DFT results

crystal  symmetry  system  expt.  theory  remark  result
ZrRuAg2  I4/mmm  -  -  PBEsol  -  density of states within about 0.2 eV of the Fermi level 0.399 states/eV per atom; mean Fermi velocity 3.581 10⁵ m/s; shear modulus (Hill average) 61.23 GPa; Young's modulus (Hill average) 163.6 GPa; elastic constant C11 226.4 GPa; elastic constant C12 189.5 GPa
wurtzite GaAs  -  biaxially strained by -1.5% in the (11-20) plane  unstrained GaAs (phase not stated): band gap = 1.43 eV (E0 gap)  MS1  -  theoretical band gap 0.80 eV
MgHfF6  C2/m  -  -  r²SCAN  -  theoretical band gap 8.37 eV
CdIn2SnAs4  I-42m  -  -  SG4  -  theoretical band gap 0.00 eV
Hf2Sn  I4/mcm  -  -  LDA  -  energy of formation -0.33 eV/atom
K2SnHfTe3Se  Pm  -  -  mBJ  -  hole mass (harmonic mean over directions) 0.336 m_e
YScAu2Ge2  P3m1  biaxially strained by -0.8% in the (0001) plane  -  r²SCAN  -  strain normal to the (0001) plane 0.725 %
LaLuY2O6  Pm  uniaxial ε_[100] = +1%, ε⊥ = 0  -  r²SCAN  -  energy relative to the unstrained cell 0.740 meV/atom; uniaxial stress, positive in tension 1.680 GPa
ZnSbP  I212121  cell parameters taken from ZnAsP  -  r²SCAN  without LO-TO splitting  top optical phonon 382 cm-1
Sn2GeSiO8  Cmmm  -  -  HSE06  -  theoretical band gap 3.41 eV
ordered Hg0.25Zn0.75Se0.75Te0.25  R3m  -  -  PET-OMAD-S (machine-learned potential)  -  elastic constant C44 19.26 GPa; Poisson's ratio (Hill average) 0.325; longitudinal speed of sound in a polycrystal 3.662 km/s; transverse speed of sound in a polycrystal 1.864 km/s; elastic Debye temperature 212.0 K
CaThIBr5  P1  -  -  HSE06+D3(BJ)  -  shear modulus (Hill average) 9.65 GPa; Young's modulus (Hill average) 24.61 GPa; highest zone-centre vibration of the computed cell 222.1 cm⁻¹; energy of mixing from CaThI6 and CaThBr6 in the C2/m structure 1.848 meV/atom; Poisson's ratio (Hill average) 0.275